Computed values

When the (111) surface plane of Co (Fm-3m, cubic) (6.1 Å thick film) is calculated with DFT-PBE, the average nearest-neighbor distance is 2.456 Å, the separation of the film's two opposite outermost atomic planes is 3.986 Å and the minimum nearest-neighbour distance is 2.456 Å. We ran PBE+D3(BJ) on an atomically thin sheet of Pt2SSeTe2 (P3m1, trigonal) (3 ML) and found that its average nearest-neighbor distance is 2.576 Å, its out-of-plane distance between the outermost atoms is 27.32 Å and its mean interlayer spacing ⟨d⟩ is 9.781 Å. We ran DFT (r2SCAN) on the (110) surface of ZrCoBi (F-43m) (8.8 Å film) and found that its average nearest-neighbor distance is 2.534 Å, its separation of the film's two opposite outermost atomic planes is 7.101 Å and its minimum nearest-neighbour distance is 2.382 Å. When the (100) surface plane of β-MgAgSb (P4/nmm, tetragonal) (4.5 Å thick film) is calculated with DFT-PBE, the average nearest-neighbor distance is 2.853 Å, the separation of the film's two opposite outermost atomic planes is 2.868 Å and the minimum nearest-neighbour distance is 2.813 Å.